{"formula": "NiSbP", "sg": "Cc", "xc": "r2SCAN meta-GGA", "net moment [μB/atom]": 0.00}
{"formula": "WGaTbO6", "sg": "P2_1", "case": "spin-unpolarized", "xc": "r²SCAN+U", "energy of formation [eV/atom]": -2.74}
{"formula": "Cs4Bi2CdCl12", "sg": "R-3m", "xc": "r²SCAN+rVV10", "volume [Å³/atom]": 31.8}
{"formula": "Mo3AuSeI5", "sg": "P-1", "xc": "r2SCAN meta-GGA", "volume [Å³/atom]": 34.2}